DFT results

Mg$_{2}$Cd in Cmcm, zinc-on-magnesium substitution (Zn$_{Mg}$) (next to 6 Cd and 6 Mg), substituted fraction x = 1/24
functional: PBE+D3(BJ)
remark: doubtful
density of states within about 0.4 eV of the Fermi energy: 0.291 states/eV per atom

HfTi$_{2}$N$_{3}$ in P-3m1, oxygen-on-nitrogen substitution (O$_{N}$) (next to 3 Hf and 3 Ti), substituted fraction x = 1/12
functional: PBE
density of states within about 0.4 eV of the Fermi energy: 0.394 states/eV per atom

Co$_{2}$NiSi$_{6}$ in P-3m1
functional: PBEsol
density of states within about 0.4 eV of the Fermi energy: 0.226 states/eV per atom

B20 AlPt in P2$_{1}$3, neutral aluminum on the platinum site (Al$_{Pt}$), 32 atoms per supercell
functional: PBE
density of states within about 0.4 eV of the Fermi energy: 0.173 states/eV per atom

Al$_{4}$HfZrC$_{5}$ in R3m, phosphorus-on-carbon substitution (P$_{C}$) (site 4 of 5), substituted fraction x = 1/15
functional: r2SCAN
density of states within about 0.4 eV of the Fermi energy: 0.105 states/eV per atom

312 MAX phase Ti$_{3}$C$_{2}$Ge
functional: PBE
density of states within about 0.4 eV of the Fermi energy: 0.319 states/eV per atom

Ca$_{6}$Cu$_{3}$Al$_{19}$Sn$_{2}$ in P1, small pair separation
functional: r2SCAN
density of states within about 0.4 eV of the Fermi energy: 0.250 states/eV per atom

C15 HfZn$_{2}$, neutral zinc vacancy defect (Vac$_{Zn}$), 24 atoms per supercell
functional: r2SCAN
remark: doubtful
density of states within about 0.4 eV of the Fermi energy: 0.887 states/eV per atom

NiPS$_{4}$ in C2/m
functional: r2SCAN+rVV10
density of states within about 0.4 eV of the Fermi energy: 0.274 states/eV per atom
spin polarization near the Fermi level: 87.37 %
max. atomic spin moment m$_{s}$: 0.886 Bohr magnetons

Na$_{2}$BaNBr in P4/mmm, cadmium-on-sodium substitution (Cd$_{Na}$), 12.5% Cd substitution
functional: PBEsol
density of states within about 0.4 eV of the Fermi energy: 0.173 states/eV per atom

RuFe$_{2}$Ni$_{3}$ in P4/mmm
functional: r2SCAN
density of states within about 0.4 eV of the Fermi energy: 0.773 states/eV per atom
spin polarization near the Fermi level: -26.84 %
max. atomic spin moment m$_{s}$: 2.917 Bohr magnetons

TiNbAl$_{6}$ in C2/m
functional: PBE
density of states within about 0.4 eV of the Fermi energy: 0.324 states/eV per atom

PtBiSb in R3, lead-on-antimony substitution (Pb$_{Sb}$) (site 2 of 2), substituted fraction x = 1/8
functional: PBEsol
density of states within about 0.4 eV of the Fermi energy: 0.339 states/eV per atom

SnSi4C3Ge2 in P3m1
functional: r2SCAN+D3(BJ)
density of states within about 0.4 eV of the Fermi energy: 0.110 states/eV per atom

TiNbC$_{2}$ in P4/mmm
functional: MS2
density of states within about 0.4 eV of the Fermi energy: 0.291 states/eV per atom

MoReS$_{2}$Te$_{2}$ in Imm2
functional: rev-vdW-DF2
density of states within about 0.4 eV of the Fermi energy: 0.412 states/eV per atom

Ta$_{2}$NbC$_{3}$ in I4/mmm, neutral carbon self-interstitial (C$_{i}$), 30 atoms per supercell
functional: PBE
density of states within about 0.4 eV of the Fermi energy: 0.335 states/eV per atom

MoNbSe$_{4}$ in P-6m2, chlorine-on-selenium substitution (Cl$_{Se}$) (next to 3 Nb), 6.25% Cl substitution
functional: vdW-DF
density of states within about 0.4 eV of the Fermi energy: 0.324 states/eV per atom

AlBSb$_{2}$ in R3m, germanium-on-boron substitution (Ge$_{B}$), substituted fraction x = 1/7
functional: PBEsol
density of states within about 0.4 eV of the Fermi energy: 0.141 states/eV per atom

BaFe2Al9 in P6/mmm
functional: PBEsol
remark: doubtful
density of states within about 0.4 eV of the Fermi energy: 0.524 states/eV per atom

tetragonal Nb3MoCN2 in I4mm, neutral N-on-C antisite, cell size N_atoms = 35
functional: LDA
density of states within about 0.4 eV of the Fermi energy: 0.469 states/eV per atom

CoNi$_{2}$Al$_{3}$ in P-3m1, gold-on-nickel substitution (Au$_{Ni}$), 8.33% Au substitution
functional: optB88-vdW
density of states within about 0.4 eV of the Fermi energy: 0.562 states/eV per atom

Hf8C5 in R-3m, Zr substituting for Hf (3-fold site), 12.5% Zr
functional: LDA
density of states within about 0.4 eV of the Fermi energy: 0.427 states/eV per atom

RuB2 in Pmmn, neutral Ru vacancy, 24-atom cell
functional: r2SCAN
density of states within about 0.4 eV of the Fermi energy: 0.240 states/eV per atom

Hf2TiNb3N6 in P3m1, O substituting for N (site 3 of 6), 16.7% O
functional: PBE
density of states within about 0.4 eV of the Fermi energy: 0.377 states/eV per atom

Zr$_{2}$Ga in I4/mcm, neutral interstitial oxygen (O$_{i}$), 24 atoms per supercell
functional: PBE
density of states within about 0.4 eV of the Fermi energy: 0.858 states/eV per atom

GaBBi2 in P3m1, neutral Ga interstitial, 36-atom cell
functional: PBEsol
density of states within about 0.4 eV of the Fermi energy: 0.287 states/eV per atom

EuB$_{6}$ in Pm-3m, neutral boron self-interstitial (B$_{i}$), 28 atoms per supercell
functional: r2SCAN+D4
remark: doubtful
density of states within about 0.4 eV of the Fermi energy: 0.275 states/eV per atom
spin polarization near the Fermi level: 71.44 %

TiHfCN in R3m
functional: optB88-vdW
density of states within about 0.4 eV of the Fermi energy: 0.305 states/eV per atom

IrTeSe in Cm
functional: LDA
density of states within about 0.4 eV of the Fermi energy: 0.275 states/eV per atom

Ge$_{3}$S$_{2}$Se$_{3}$Te, sheet
functional: PBE
density of states within about 0.4 eV of the Fermi energy: 0.271 states/eV per atom

Ag$_{3}$Pb in Fm-3m
functional: r2SCAN
density of states within about 0.4 eV of the Fermi energy: 0.231 states/eV per atom